Within r²SCAN, the (211) surface of Ti2WB2 [P4/mbm] is found to have a surface energy of 3.15 J/m2.
A (10-1) slab of Cu5O2(AsO4)2 [P-1, #2] was studied in r2SCAN+U, where its surface energy equals 0.65 J/m2.
A (30-31) slab of AcCu3 [P6_3/mmc, #194] was studied in r²SCAN, where its surface energy equals 0.98 J/m2.
Within r2SCAN+rVV10, a (311) slab of Pt2Cd [Fd-3m, #227] is found to have a surface energy of 1.45 J/m2.
Within r²SCAN, a (311) slab of HgAl2S4 [Fd-3m, #227] is found to have a surface energy of 0.51 J/m2.
Within r²SCAN, a (150) slab of ZnInGeAs3 [C222_1, #20] is found to have a surface energy of 0.73 J/m2.
Within r²SCAN, the (103) surface of InGa16Al15As32 [I-42m] (remark: may be polar) is found to have a surface energy of 1.03 J/m2.
Within r²SCAN, a (221) slab of L12 TaIr3 [Pm-3m, #221] is found to have a surface energy of 3.22 J/m2.
A (105) slab of ZrF4 [I4/mmm, #139] was studied in r2SCAN+rVV10, where its surface energy equals 0.32 J/m2.
A (110) slab of SrCa2Ti2O7 [Cmc2_1, #36] was studied in r²SCAN, where its surface energy equals 1.21 J/m2.
A (10-12) slab of ZnHf4N3 [P6_3/mmc, #194] was studied in r²SCAN, where its surface energy equals 2.13 J/m2.
Within r²SCAN, the (100) surface of Ti2ReIn [Fm-3m] is found to have a surface energy of 2.17 J/m2.
The (10-11) surface of P4O9 [R-3c] was studied in r2SCAN+rVV10, where its surface energy equals 0.26 J/m2.
A (012) slab of perovskite LuGaO3 was studied in r²SCAN, where its surface energy equals 1.60 J/m2.
A (100) slab of Ni2SiO4 spinel was studied in r²SCAN (remark: may be polar), where its surface energy equals 2.19 J/m2.
A (0001) slab of Hf3Nb2Ga3 [P6_3/mcm, #193] was studied in r²SCAN, where its surface energy equals 2.28 J/m2.
A (010) slab of K2GeAs2 [Ibam, #72] was studied in r2SCAN+rVV10, where its surface energy equals 0.27 J/m2.
Within r²SCAN, a (201) slab of HfCoSi [Pnma, #62] is found to have a surface energy of 2.40 J/m2.
Within r²SCAN, the (10-13) surface of Ba4Nb2O9 [P63/m] is found to have a surface energy of 0.82 J/m2.
A (312) slab of Hf2Ag [I4/mcm, #140] was studied in r2SCAN+rVV10, where its surface energy equals 1.86 J/m2.
Within r²SCAN, a (20-1) slab of Sr2MgTeO6 [C2/m, #12] is found to have a surface energy of 1.42 J/m2.
A (110) slab of In3GaP4 [P-43m, #215] was studied in r2SCAN+rVV10, where its surface energy equals 0.87 J/m2.
A (010) slab of Ba2ZnAs2 [Ibam, #72] was studied in r2SCAN+rVV10, where its surface energy equals 0.47 J/m2.
A (101) slab of NaBa4Ga2B8O18Br3 [P4_2nm, #102] was studied in r²SCAN, where its surface energy equals 0.85 J/m2.